DFT results

Calculations on a SnIr₂U₂(100) slab (P4/mbm, #127) (thickness t = 11.4 Å) with r2SCAN meta-GGA (remark: doubtful) yield an E_vac − EF of 3.1 eV.
With optB88-vdW, we obtain for an Al₂MgBaSi(010) slab (Imm2, #44) (thickness t = 9.2 Å) an E_vac − EF of 3.6 eV.
Calculations on an AlIrTh(101̄0) slab (P6̄2m, #189) (thickness t = 18.5 Å) with MS0 yield an E_vac − EF of 2.9 eV.
Calculations on a GaAgSr₂(110) slab (P4/mmm, #123) (thickness t = 8.1 Å) with GGA-PBEsol yield an E_vac − EF of 3.0 eV.